Computed values

| compound | symmetry | system | experimental value | method | remark | result |
|---|---|---|---|---|---|---|
| trigonal Ge2Bi2S5 | P-3m1 | two-dimensional structure, layer number N = 1 | - | r²SCAN+rVV10 | - | electron affinity (EA) 5.0 eV |
| Co | P6/mmm | (10-10) surface, 11.2 Å film | Co (Fm-3m): mean surface energy 2.282 J/m² (high temperature, near melting point) | r2SCAN | doubtful: it includes the strain energy of another functional's geometry | E_surf 2.3 J/m^2 |